Simulation summary

Thiophene adsorbed on amorphous SiO2 with 4.1 OH per nm² (1.45 nm² cell) was studied in r²SCAN+rVV10 (remark: one patch of a glass that a learned potential made; the reference surface relaxed to a lower form; the slab has a lower form), where its shortest carbon–hydrogen distance, from the molecule to the surface equals 2.20 Å and its net Bader charge of the adsorbed molecule equals 0.06 e.
Within r²SCAN+rVV10, dimethylbis(methylcyclopentadienyl)hafnium adsorbed on β-phase Si3N4(0001) covered by 6.0 OH and 6.0 NH per nm² (slab cell with a surface area of 1.50 nm²) (remark: the slab has a lower form) is found to have a shortest carbon–hydrogen distance, from the molecule to the surface of 2.23 Å and a net Bader charge of the adsorbed molecule of 0.05 e.
Tetrakis(ethylmethylamido)hafnium adsorbed on a full inhibitor layer of (dimethylamino)trimethylsilane (bound by SiMe3(NMe2) + H* → SiC3H9* + C2H7N; 2.5 per nm²) on amorphous HfO2 with 6.7 OH per nm² (1.19 nm² cell) was studied in r²SCAN+rVV10 (remark: one patch of a glass that a learned potential made), where its shortest carbon–hydrogen distance, from the molecule to the surface equals 2.45 Å, its h(Hf) of the precursor above the uppermost heavy atom of the unperturbed layer equals 1.4 Å and its net Bader charge of the adsorbed molecule equals 0.01 e.